Computed values

Pt1 S4 Sn1, isolated sheet / HSE / theoretical minimum vertical band gap 2.656 eV
Al2 Cu1 Ni1 (P2/m), biaxially strained by -0.5% in the (001) plane / GGA-PBEsol / volume per atom 12.6 A^3/atom